nucleophilic attack by F⁻(aq) on the SiON model cluster Si(OSiH3)2(NH2)-NHSiH3 with rupture of the Si–N bond (3 extra explicit H2O, [etchant] = 1 M, associative pathway) was studied in ωB97M-V/SMD//B3LYP-D4 (remark: this method missed its lab check), where its relative Gibbs energy of the pre-reactive complex (25 °C, separated reactants as zero) equals 32.3 kJ mol⁻¹, its ΔG of TS1 for Si-F bond formation at 25 °C with respect to the separate reactants equals 40.1 kJ mol⁻¹, its Gibbs free energy of the first intermediate (adduct) relative to the separated reactants at 25 °C equals 24.0 kJ mol⁻¹, its G_rel of the 2nd TS (H transfer, 25 °C, reference: reactants at infinite separation) equals 49.2 kJ mol⁻¹, its G_rel of intermediate 2 (adduct, 25 °C, reference: reactants at infinite separation) equals 41.3 kJ mol⁻¹ and its relative Gibbs energy of TS3 at 25 °C (Si-O bond formation and H transfer, separated reactants = 0) equals 82.2 kJ mol⁻¹.